Formula & Symmetry & System & Theory & Net spin on all the As atoms [electrons] & Net spin on all the Ca atoms [electrons] & Net spin on all the Ga atoms [electrons] & Net spin on all the N atoms [electrons] \\
\hline
wurtzite GaN & P6$_3$mc, hexagonal & As substitutional on N next to a Ca substitutional on Ga, charge 0, spin 1/2, about C3v symmetry & DD-PBE0 on HSE06 geometries & 0.59 & 0.09 & 0.04 & 0.28 \\